DFT results

## grain boundary diffusion of P along the Σ3(111)[11̄0] symmetric tilt boundary of fcc Ir
r2SCAN results
remark: this method missed its lab check
P–V pair migration energy along [11̄0] (Ir sites): 1.58 eV
P–V pair migration energy along [112̄] (Ir sites): 1.58 eV